Calculated properties

Compound & Case & Theory & Remark & Lattice strain along c if the cell were freed [%] & Lattice strain perpendicular to c if the cell were freed [%] & Linear lattice strain per dopant density [Å³] & Calculated change in the band gap from the dopants' lattice strain alone [eV] \\
\hline
Te-doped 4H-SiC (P6₃mc, 0.781% of Si sites substituted, 3.8×10²⁰ cm⁻³) & periodic array of neutral dopants, site beside 4 C (hexagonal), at the undoped r2SCAN lattice, site symmetry 3m & DFT (r2SCAN) & not checked against measurements; another form is close in energy, and other methods may prefer it & 0.031 & 0.196 & 3.73 & 0.009 \\
P-doped 4H-SiC (P6₃mc, 1.56% of Si sites substituted, 7.6×10²⁰ cm⁻³) & periodic array of neutral dopants, site beside 4 C (quasi-cubic), at the undoped r2SCAN lattice, site symmetry 3m & DFT (r2SCAN) & not checked against measurements; another form is close in energy, and other methods may prefer it & -0.043 & -0.049 & -0.63 & 0.000 \\
4H-SiC (P63mc) with Sb on 2.78% of the C sites (1.3×10²¹ cm⁻³) & periodic array of neutral dopants, site beside 4 Si (hexagonal), at the undoped r2SCAN lattice, site symmetry 3m & DFT (r2SCAN) & not checked against measurements; another form is close in energy, and other methods may prefer it & 1.099 & 1.023 & 7.80 & -0.002 \\
ZnO (P63mc) with Sb on 6.25% of the Zn sites (2.6×10²¹ cm⁻³) & periodic array of neutral dopants, at the undoped r2SCAN lattice, site symmetry 1 & DFT (r2SCAN) & not checked against measurements; another form is close in energy, and other methods may prefer it & 0.652 & 0.956 & 3.23 & -0.034 \\
4H-SiC (P63mc) doped with boron to 3.0×10²¹ cm⁻³ (6.25% of the silicon sites) & periodic array of neutral dopants, site beside 4 C (hexagonal), at the undoped r2SCAN lattice, site symmetry 3m & DFT (r2SCAN) & not checked against measurements; another form is close in energy, and other methods may prefer it & -0.581 & -0.634 & -2.04 & -0.004 \\
4H-SiC (P63mc) doped with nitrogen to 1.3×10²¹ cm⁻³ (2.78% of the carbon sites) & periodic array of neutral dopants, site beside 4 Si (hexagonal), at the undoped r2SCAN lattice, site symmetry 3m & DFT (r2SCAN) & not checked against measurements; another form is close in energy, and other methods may prefer it & -0.117 & -0.082 & -0.70 & 0.002 \\
4H-SiC (P63mc) doped with germanium to 1.3×10²¹ cm⁻³ (2.78% of the silicon sites) & periodic array of neutral dopants, site beside 4 C (hexagonal), at the undoped r2SCAN lattice, site symmetry 3m & DFT (r2SCAN) & not checked against measurements; another form is close in energy, and other methods may prefer it & 0.137 & 0.138 & 1.02 & 0.000 \\
4H-SiC (P63mc) with Ga on 2.78% of the Si sites (1.3×10²¹ cm⁻³) & periodic array of neutral dopants, site beside 4 C (hexagonal), at the undoped r2SCAN lattice, site symmetry 3m & DFT (r2SCAN) & not checked against measurements; another form is close in energy, and other methods may prefer it & 0.282 & 0.143 & 1.41 & -0.007 \\
4H-SiC (P63mc) doped with bismuth to 3.0×10²¹ cm⁻³ (6.25% of the silicon sites) & periodic array of neutral dopants, site beside 4 C (quasi-cubic), at the undoped r2SCAN lattice, site symmetry 3m & DFT (r2SCAN) & not checked against measurements; another form is close in energy, and other methods may prefer it & 1.653 & 1.425 & 4.96 & -0.009 \\
ZnO in the P63mc structure containing 8.8×10²⁰ antimony impurities per cubic centimeter on 2.08% of the zinc lattice positions & periodic impurity array (q = 0), undoped r2SCAN latt. params., site sym. 3m & DFT (r2SCAN) & not checked against measurements; another form is close in energy, and other methods may prefer it & 0.821 & 0.139 & 4.16 & -0.025 \\